Computed values

According to GAM, LaZrNi2 (Amm2) has a computed band gap of 0.00 eV.